Computed values

DFT-r2SCAN run on rhombohedral antimony arsenide (SbAs) (space group R3m, no. 160) (remark: doubtful: it includes the strain energy of another functional's geometry) finished: mixing energy relative to Sb and As in the R-3m structure = -11.08 meV/atom
revPBE run on IrCoSi2 (space group P21), (100) surface, 4.6 Å film finished: electron affinity (EA) = 4.50 eV
PET-MAD-S 1.6 (machine-learned potential) run on cubic Cs2CaZnBr6 (space group Fm-3m, no. 225) finished: VRH shear modulus G = 13.37 GPa, VRH Young's modulus = 34.23 GPa, elastic stiffness coefficient c11 = 42.06 GPa, elastic stiffness coefficient c12 = 17.85 GPa, elastic stiffness coefficient c44 = 14.29 GPa
r2SCAN+SOC run on tetragonal Na2Au(100) surface (space group I4/mcm, no. 140), 14.8 Å slab finished: computed bandgap = 0.00 eV
MS2 run on trigonal HfSeTe (space group P3m1, no. 156), freestanding sheet, 3-layer stack (remark: doubtful) finished: work function = 4.97 eV
DFT-PBE run on rock-salt TiN (space group Fm-3m), (001) surface, 8.4 Å film finished: work function = 2.73 eV; vs measured: TiN (Fm-3m): work function 4.5 eV
DFT-PBEsol run on A15 Ti3Ir, point defect Co_Ir, 1/8 substitution finished: DOS near E_F (about ±0.4 eV) = 1.288 states/eV per atom
DFT-PBEsol run on orthorhombic HfTiN(100) surface (space group Cmmm, no. 65), 6.9 Å slab finished: surface formation energy = 2.29 J/m²